{"compound": "dimer-to-monomer reaction (InH3)2 → InH3 + InH3 in the vapor phase", "method": "CCSD(T)//ωB97X-D3(BJ)", "remark": "not checked against measurements", "bond dissociation energy at 0 K [eV]": 0.95}
{"compound": "methylated amorphous SiO2 with 2.8 × 10¹⁴ Si-CH3/cm² and 1.4 × 10¹⁴ OH/cm² (SiOCH model)", "system": "reaction C-H* + RuO4 → C-(RuO4·H)* at a full inhibitor layer of acetic acid (bound by AcOH + OH* → C2H3O2* + H2O; 0.7 per nm²), 1.45 nm² slab cell, gas phase at 10 Pa", "method": "transition-state theory on rev-vdW-DF2//r²SCAN+rVV10", "remark": "not checked against measurements; one patch of a glass that a learned potential made; the slab may have a lower form; with estimated vibrations", "Arrhenius activation energy of the reaction from the adsorbed state (250 °C) [eV]": 1.14, "log10 of the rate constant of the reaction from the adsorbed state in s⁻¹ (250 °C)": 0.8, "log10 of the reverse rate constant in s⁻¹ (250 °C)": 0.7, "log10 of the forward rate per site in s⁻¹, ignoring the reverse reaction (250 °C)": -7.0}